DFT results

formula	symmetry	case	method	remark	result
wurtzite aluminium nitride	-	interstitial O, total magnetic moment 1 μB for q = +1 and 0 μB for q = 0	HSE06	the same atoms are lower as another defect; from an extrapolated curve; such values missed their lab check	Franck–Condon shift dFC in charge state +1, from the geometry of charge state 0 1.45 eV; mean number of phonons emitted (Huang–Rhys factor) on relaxing in charge state +1 from the charge 0 geometry 33
GaEt3 adsorbed on bare GaAs(110)	-	coverage 0.74 per nm², reacted: split into GaC4H10 (on As) and C2H5 (on Ga), 1 Ga-C bond opened	HSE06-D3//r2SCAN+rVV10	the same calculation in r2SCAN+rVV10 missed its lab check; other products may be lower	reactive chemisorption energy, gas-phase reference (negative = exothermic) -1.98 eV
monoclinic HfO2	P21/c	C on O's site next to Lu on Hf's site, charge 0, spin 1/2, on the O site with 3 Hf at a mean 2.08 Å, about C1 symmetry, nucleus: Hf with 7 O at 2.04 to 2.24 Å, 3.14 Å from the atom with the most spin	DD-PBE0 on HSE06 geometries	the isotropic part lacks core polarization	isotropic component of the ¹⁷⁷Hf hyperfine tensor 24.6 MHz; axial part (A∥ − A_iso)/2 of the ¹⁷⁷Hf hyperfine tensor 1.70 MHz
amorphous SiOₓ with x = 1.5 (modelled as Si44O66)	-	one NH3 molecule, at one cell's bottleneck, centred 2.77 Å from the nearest atom of the undisturbed glass, closest contact H to O 2.32 Å	transition-state theory on r2SCAN+rVV10	not checked against measurements; the glass is a bond-switching model; may hold only below about 10^3 Pa; for the intact gas, which may also react with the glass; the gas only turns or shifts at the saddle; one of the path's saddles is unconfirmed, so the barrier may be too low; uncertain by an order of magnitude or more; a real film may be far more permeable	decadic logarithm of the gas permeability coefficient in mol·m⁻¹·s⁻¹·Pa⁻¹ for that cell at infinite dilution and 25 °C -15.4
non-crystalline WO3	-	reaction W-O + H2 → W-H + H-O of one molecule with one W-O bond, at one 1.7 Å bond picked for a low product, with the attacked W bonded to 4 O, and the leaving O to 1 W	r2SCAN+rVV10	this method missed its lab check on reaction energies; a learned potential made the glass; other bonds change too; its cells are open ones, with large voids; the search is unsure in glasses with a metal; reducing the cations instead may be far more favourable; the attacked bond doesn't fully break	Gibbs free energy of reaction at 25 °C with each gas at 1 bar 0.31 eV; Gibbs free energy of reaction at 400 °C with each gas at 1 bar 0.80 eV; Gibbs free energy of reaction at 900 °C with each gas at 1 bar 1.45 eV
FeF3(01-12) at its fivefold site	-	reaction Fe(hfac)2* + F* + Hhfac(g) → Fe(hfac)3* + HF(g) at a top Fe atom (originally bonded to 5 F), 1.33 nm² cell	RPBE//r2SCAN+rVV10	not checked against measurements; a state may be metastable; crowded by its periodic images	reaction energy of the ligand's uptake 0.78 eV
zinc-blende gallium monophosphide	F-43m	Ga-site Ir, charge +2, atom: P with 1 Ir at 2.27 Å and 3 Ga at 2.43 Å, 2.3 Å from the defect	PBEsol ΔSCF on r2SCAN geometries	such values missed their lab check, which had only other elements; one k-point can split like atoms by about 0.3 eV; less sure, as charge may have moved towards the hole	P 2p BE shift vs. pristine crystal 0.95 eV
4H-SiC	P63mc	interstitial Ag, 4H polytype, charge +1, atom: Ag with 6 C at 2.11 to 2.52 Å and 6 Si at 2.26 to 2.45 Å, part of the defect	HSE06 ΔSCF on r2SCAN geometries	such values missed their lab check, which had only other elements	Ag 3d XPS chemical shift vs. Ag on the Si site (q = -3) 4.24 eV